{"compound": "triclinic K2Ba8O8(O2)", "space_group": "No. 1", "system": "V_O[0] defect", "method": "r2SCAN+rVV10", "change in net magnetic moment per vacancy [μB]": 0.00}
{"compound": "monoclinic Zn2Sn2AsP3", "space_group": "No. 5", "method": "r²SCAN", "minimum anti-site pair energy [eV]": 0.74}
{"compound": "tetragonal Ca3Ti2O7", "space_group": "No. 139", "lab value": "Ca3Ti2O7 (Cmc21): formation enthalpy = -3950.5 kJ/mol (298 K)", "method": "r²SCAN", "formation enthalpy [eV atom⁻¹]": -3.4}
{"compound": "telluronevskite (Bi3TeSe2)", "space_group": "P-3m1", "method": "HSE", "formation enthalpy [eV atom⁻¹]": -0.3}